ZrCu3 (space group P63/mmc) was studied in PBEsol, where its ΔE_f equals -0.09 eV atom⁻¹.
Within r2SCAN, the (100) surface of MnIr2Co (space group I-4m2) (7.3 Å film) is found to have a magnetic moment per atom of 1.40 μB/atom.
Within HSE06, the (110) surface of Ta5W (space group P4/mmm) (6.9 Å film) is found to have a calculated VBM–CBM gap of 0.00 eV.
Experiment gives the (0001) surface of Fe2O3 (R-3c) a work function of 5.4 eV (α, single crystal, (0001) face, polished and annealed). a (0001)-oriented Fe₂O₃ surface (space group R3̄c, no. 167) (slab thickness = 6.6 Å) was studied in LDA, where its work function equals 4.59 eV.
a (010)-oriented Ca₂FP surface (space group Pmmn, no. 59) (slab thickness = 6.4 Å) was studied in LAK (remark: doubtful: it includes the strain energy of another functional's geometry), where its surface energy γ equals 0.96 J/m².
Within PBEsol, a (010)-oriented GeSeSnTe surface (space group Cc, no. 9) (slab thickness = 12.6 Å) is found to have a surface energy γ of 0.28 J/m².
Within HSE06, SrY2Te4 (space group Cmcm) is found to have a calculated direct gap E_g,dir of 1.614 eV.
Within r²SCAN+SOC, a neutral Pt-site vacancy in Pd₇Pt₂ (space group P6̄2m, no. 189) (supercell of 27 atoms, under palladium-rich conditions) (remark: doubtful: it includes the strain energy of another functional's geometry) is found to have an E_form of 1.38 eV.